{"formula": "gaseous titanium tetrabromide (TiBr4)", "case": "Ti atom (bonded to 4 Br), isolated molecule", "xc": "r²SCAN+rVV10", "interatomic distance between bonded Ti and Br atoms [Å]": 2.32}